DFT results

rock-salt GaAs by DFT (PBEsol) → mean density of states in a window of roughly ±0.4 eV centred on EF 0.486 states/eV per atom
Ti3SiO (space group Cmcm), As incorporated on the Si sublattice, 1 in 6 by DFT (r2SCAN) → mean density of states in a window of roughly ±0.4 eV centred on EF 0.481 states/eV per atom
CuSbTe (space group P213) by hybrid DFT (HSE06) → mean density of states in a window of roughly ±0.4 eV centred on EF 0.447 states/eV per atom
NbV3Ir4 (space group I4/mmm) by BEEF-vdW → mean density of states in a window of roughly ±0.4 eV centred on EF 1.063 states/eV per atom
Ba3CaRu2O8Cl (space group C2/m), close pair by DFT (r2SCAN) → mean density of states in a window of roughly ±0.4 eV centred on EF 0.548 states/eV per atom
YPd6Sb (space group P4/mmm) by DFT (r2SCAN) → mean density of states in a window of roughly ±0.4 eV centred on EF 0.434 states/eV per atom
D019 Ti3Sn (space group P63/mmc), vanadium incorporated on the Sn sublattice, 1 in 6 by hybrid DFT (HSE06) → mean density of states in a window of roughly ±0.4 eV centred on EF 0.716 states/eV per atom
HfZr2 (space group P-62m), Nb substituting for Zr (next to 6 Hf and 6 Zr), 1 in 24 by DFT (r2SCAN) → mean density of states in a window of roughly ±0.4 eV centred on EF 1.015 states/eV per atom
PtNiAl2 (space group I-4m2) by OFR2 → mean density of states in a window of roughly ±0.4 eV centred on EF 0.271 states/eV per atom
Mo4C3Si (space group Pmm2) by hybrid DFT (HSE06) → mean density of states in a window of roughly ±0.4 eV centred on EF 0.268 states/eV per atom
Ca2Rh3P (space group R-3m), neutral missing Ca atom, 24-atom cell by DFT-LDA → mean density of states in a window of roughly ±0.4 eV centred on EF 0.558 states/eV per atom
Nb4InTe4Se4 (space group F-43m) by DFT (r2SCAN) → mean density of states in a window of roughly ±0.4 eV centred on EF 0.622 states/eV per atom
CrIr3 (space group Pm-3m), Ag incorporated on the Cr sublattice, 1 in 8 by MS-PBEl → mean density of states in a window of roughly ±0.4 eV centred on EF 0.789 states/eV per atom, spin polarization near the Fermi level 19.87 %, net spin magnetic moment per cell 8.057 Bohr magnetons, largest local spin magnetic moment μ_spin 2.144 Bohr magnetons
HfTiTa2Pt2S12 (space group P1) by r²SCAN+D3(BJ) → mean density of states in a window of roughly ±0.4 eV centred on EF 0.358 states/eV per atom, HfTaPtS6–TiTaPtS6 mixing energy (Cm endmembers as reference) -5.060 meV/atom
Hf2Ta3Mo3C8 (space group P1), neutral missing Ta atom (site 3 of 3), 32-atom cell by BEEF-vdW (remark: doubtful: the cells may differ in a second way, such as a distortion that only some of them made, so their differences needn't come from the stated change) → mean density of states in a window of roughly ±0.4 eV centred on EF 0.272 states/eV per atom
Rh5InAl4 (space group P4/mmm), Tl incorporated on the Al sublattice (site 1 of 2), 1 in 16 by DFT (PBEsol) → mean density of states in a window of roughly ±0.4 eV centred on EF 0.278 states/eV per atom
Au3Cu2 (space group R-3m), Pt substituting for Au (next to 9 Au and 3 Cu), 1 in 21 by r²SCAN+SOC → mean density of states in a window of roughly ±0.4 eV centred on EF 0.305 states/eV per atom
Ta11Mo5 (space group Pm), neutral Mo-on-Ta antisite (site 2 of 8), 32-atom cell by DFT (r2SCAN) → mean density of states in a window of roughly ±0.4 eV centred on EF 0.947 states/eV per atom
TaNb4N5 (space group Cm) by AM05 → mean density of states in a window of roughly ±0.4 eV centred on EF 0.148 states/eV per atom
orthorhombic RuB2, Y incorporated on the Ru sublattice, 1 in 8 by hybrid DFT (HSE06) → mean density of states in a window of roughly ±0.4 eV centred on EF 0.197 states/eV per atom
BaSrMn2O5 (space group P4/mmm) by r²SCAN+rVV10 (remark: not the ground state) → mean density of states in a window of roughly ±0.4 eV centred on EF 0.179 states/eV per atom, spin polarization near the Fermi level 97.82 %, largest local spin magnetic moment μ_spin 3.449 Bohr magnetons
Fe6Ga2N (space group P4/mmm), O incorporated on the N sublattice, 1 in 4 by DFT (r2SCAN) → mean density of states in a window of roughly ±0.4 eV centred on EF 0.557 states/eV per atom, spin polarization near the Fermi level -50.57 %, net spin magnetic moment per cell 60.4 Bohr magnetons, largest local spin magnetic moment μ_spin 2.820 Bohr magnetons
LaPt4Zn (space group Cmmm), Hg incorporated on the Zn sublattice, 1 in 6 by optB88-vdW → mean density of states in a window of roughly ±0.4 eV centred on EF 0.432 states/eV per atom
Pd2Si (space group P31m) by rev-vdW-DF2 → mean density of states in a window of roughly ±0.4 eV centred on EF 0.214 states/eV per atom
Ti5C4O (space group R-3m), P incorporated on the C sublattice (site 1 of 2), 1 in 16 by DFT (r2SCAN) → mean density of states in a window of roughly ±0.4 eV centred on EF 0.344 states/eV per atom
ZrTiGe (space group P-62m) by OFR2 → mean density of states in a window of roughly ±0.4 eV centred on EF 0.747 states/eV per atom
TiTa2VSi8 (space group C2), neutral missing Si atom (next to 4 Si, 2 Ta and 2 V), 36-atom cell by DFT (PBEsol) → mean density of states in a window of roughly ±0.4 eV centred on EF 0.428 states/eV per atom
Ti5Al11 (space group P4mm) by hybrid DFT (HSE06) → mean density of states in a window of roughly ±0.4 eV centred on EF 0.310 states/eV per atom
Ni5AlS2 (space group I4/mmm) by DFT-LDA → mean density of states in a window of roughly ±0.4 eV centred on EF 0.572 states/eV per atom
EuCuSb (space group P63/mmc), neutral Cu-on-Sb antisite, 24-atom cell by DFT (PBEsol) (remark: doubtful: the average over energy may be far from the value at the Fermi level itself, and can even change the other way) → mean density of states in a window of roughly ±0.4 eV centred on EF 2.252 states/eV per atom, spin polarization near the Fermi level 90.59 %
TiW2Mo4Al (space group R-3m), neutral missing Ti atom, 32-atom cell by DFT (r2SCAN) → mean density of states in a window of roughly ±0.4 eV centred on EF 0.825 states/eV per atom
Ga3AlP2Sb2 (space group R3m), Cd incorporated on the Ga sublattice (site 1 of 3), 1 in 12 by r²SCAN+SOC → mean density of states in a window of roughly ±0.4 eV centred on EF 0.109 states/eV per atom